Calculated properties

r2SCAN+rVV10 gives the removal of one surface atom as H2O(g) on reconstructed α-cristobalite SiO2(101) bearing NH2, after adsorption of 2.5 HCl/nm² (1.63 nm^2 surface supercell) (remark: not checked against measurements; an upper bound; the surface is metastable, as it has a lower form) an E_rem, lowest value among the sites found, any ligands sourced from the surface of 2.76 eV.

rev-vdW-DF2//r2SCAN+rVV10 gives the removal of one surface atom as AuI3(g) on bare Au(100) following iodine adsorption, 8.9 × 10¹⁴ cm⁻² I added (1.34 nm^2 surface supercell) (remark: not checked against measurements; a rebuilt layer, which a real surface needn't reach; an upper bound) an E_rem, lowest value among the sites found, any ligands sourced from the surface of 1.75 eV.

RPBE//r2SCAN+rVV10 gives the removal of one surface atom as GaBr(g) on GaAs(110) slab, initially bare, with Br surface coverage of 3.0 atoms per square nanometre (1.35 nm^2 surface supercell) (remark: not checked against measurements; a rebuilt layer, which a real surface needn't reach; an upper bound) an E_rem, lowest value among the sites found, any ligands sourced from the surface of 1.65 eV.

rev-vdW-DF2//r2SCAN+rVV10 gives the removal of one surface atom as CoCl2(g) on initially bare Co(0001), after adsorbing 9.5 Cl per nm² (0.63 nm² cell) (remark: not checked against measurements; an upper bound; its electronic state is in doubt) an E_rem, lowest value among the sites found, any ligands sourced from the surface of 2.96 eV.

RPBE//r2SCAN+rVV10 gives the removal of one surface atom as IrF4(g) on F/O/Ir(111) with θ_O = 0.25 ML (fcc, 2×2) and 15.7 F nm⁻² (1.02 nm^2 surface supercell) (remark: not checked against measurements; a rebuilt layer, which a real surface needn't reach; an upper bound) an E_rem, lowest value among the sites found, any ligands sourced from the surface of 1.81 eV.

r2SCAN+rVV10 predicts that the removal of one surface atom as SiS(g) on initially bare Si(100), with buckled dimers (p(2×2)), after adsorbing 0.8 S per nm² (1.18 nm² cell) (remark: not checked against measurements; an upper bound) has an E_rem, lowest value among the sites found, any ligands sourced from the surface of 4.84 eV.

RPBE//r2SCAN+rVV10 predicts that the removal of one surface atom as GeHCl2(g) on dimer-reconstructed Ge(100)-(2×1) surface, each dimer atom capped by one H, after uptake of 4.7 HCl nm⁻² (1.28 nm^2 surface supercell) (remark: not checked against measurements; a rebuilt layer, which a real surface needn't reach; an upper bound) has an E_rem, lowest value among the sites found, any ligands sourced from the surface of 1.87 eV.

RPBE//r2SCAN+rVV10 predicts that the removal of one surface atom as AlF3(g) on AlN(0001) carrying 0.75 F per outermost Al atom, with 2.0 N/nm² each replaced by 3 F (1.00 nm^2 surface supercell) (remark: not checked against measurements; a rebuilt layer, which a real surface needn't reach; an upper bound; the polar slab has an unscreened field) has an E_rem, lowest value among the sites found, any ligands sourced from the surface of 2.35 eV.

rev-vdW-DF2//r2SCAN+rVV10 gives the removal of one surface atom as HfF4(g) on fluorinated monoclinic HfO2(001) with a bridging F coverage of 7.6 per nm², in which 2.8 O per nm² have been replaced by 2 F each (1.05 nm^2 surface supercell) (remark: not checked against measurements; a rebuilt layer, which a real surface needn't reach; an upper bound; the starting surface has a lower form) an E_rem, lowest value among the sites found, any ligands sourced from the surface of 4.08 eV.

RPBE//r2SCAN+rVV10 predicts that the removal of one surface atom as GaCl3(g) on GaN(10-10) with one OH on each top Ga and one H on each top N, after adsorption of 4.1 HCl per nm² (0.99 nm^2 surface supercell) (remark: not checked against measurements; a rebuilt layer, which a real surface needn't reach; an upper bound) has an E_rem, lowest value among the sites found, any ligands sourced from the surface of 0.84 eV.

r2SCAN+rVV10 gives the removal of one surface atom as W(g) on bare W(110) following iodine adsorption, 3.5 × 10¹⁴ cm⁻² I added (0.85 nm^2 surface supercell) (remark: not checked against measurements; an upper bound) an E_rem, lowest value among the sites found, any ligands sourced from the surface of 9.75 eV.

rev-vdW-DF2//r2SCAN+rVV10 predicts that the removal of one surface atom as SiBr4(g) on Br-substituted H/4H-SiC(0001) (one H atop each outermost Si, 6.1 H per nm² replaced) (0.98 nm^2 surface supercell) (remark: not checked against measurements; an upper bound; on the hexagonally stacked one of this polytype's two terraces) has an E_rem, lowest value among the sites found, any ligands sourced from the surface of 8.48 eV.

rev-vdW-DF2//r2SCAN+rVV10 predicts that the removal of one surface atom as InCl3(g) on In0.5Ga0.5As(110) slab, initially bare, with Cl surface coverage of 8.2 atoms per square nanometre (1.46 nm^2 surface supercell) (remark: not checked against measurements; a rebuilt layer, which a real surface needn't reach; an upper bound; the alloy is an ordered stand-in) has an E_rem, lowest value among the sites found, any ligands sourced from the surface of 2.03 eV.

RPBE//r2SCAN+rVV10 gives the removal of one surface atom as SiCl4(g) on Cl/CoSi2(111) (Si-Co-Si trilayer termination) at 12.8 Cl nm⁻², from the clean surface (1.10 nm^2 surface supercell) (remark: not checked against measurements; a rebuilt layer, which a real surface needn't reach; an upper bound) an E_rem, lowest value among the sites found, any ligands sourced from the surface of -0.67 eV.

r2SCAN+rVV10 gives the removal of one surface atom as H2O(g) on rearranged form of amorphous InGaZnO4 with OH, after adsorbing 6.9 HCl per nm² (1.16 nm² cell) (remark: not checked against measurements; a rebuilt layer, which a real surface needn't reach; an upper bound; one patch of a glass that a learned potential made) an E_rem, lowest value among the sites found, any ligands sourced from the surface of 0.84 eV.

HSE06//r2SCAN+rVV10 predicts that the removal of one surface atom as CF2(g) on diamond(100)-(2×1), with one H on each dimer atom, after replacing 4.0 H per nm² by F (1.01 nm^2 surface supercell) (remark: not checked against measurements; an upper bound) has an E_rem, lowest value among the sites found, any ligands sourced from the surface of 9.07 eV.